Simulation summary

substrate-free Hf0.5Zr0.5O2 film 5 cation layers thick, cut parallel to the (211) plane of the antipolar Pbca crystal, indexed on a 10.0 × 5.2 × 5.1 Å cell, Hf and Zr in alternate planes, at -1.5% biaxial strain, bare
functional: PBEsol on r2SCAN+rVV10 geometries
remark: not checked against measurements
E_surf (mean of both faces, relative to the equally strained crystal): 1.2 J m⁻²
E − E_bulk(monoclinic P21/c, unstrained): 376.0 meV per cation
E_bulk(parent crystal, same strain) − E_bulk(monoclinic P21/c, unstrained): 57.6 meV per cation
magnitude of the vacuum-level step across the film: 0.05 eV

polar o-phase (Pca21) HfO2 (010) film with 2 layers of metal ions and vacuum on both sides, polar axis c, bare
functional: HSE06 on r2SCAN+rVV10 geometries
remark: not checked against measurements; it may have no barrier to the lower form; only metastable
E_surf (mean of both faces): 1.8 J m⁻²
ΔE vs. bulk monoclinic (P21/c): 1545.4 meV per cation
magnitude of the vacuum-level step across the film: 0.01 eV